Calculated properties

compound	system	theory	remark	kiz (Maxwellian, Te = 2 eV) [m³/s]	kiz (Maxwellian, Te = 3 eV) [m³/s]	kiz (Maxwellian, Te = 5 eV) [m³/s]	kiz (Maxwellian, Te = 10 eV) [m³/s]
gaseous Se(NHMe)(NEtMe)	name: (ethylmethylamido)(methylamido)selenium	binary-encounter-Bethe (BEB) theory on Hartree-Fock orbitals with an ωB97M-V threshold	not checked against measurements	7.6e-16	5e-15	2.8e-14	1.4e-13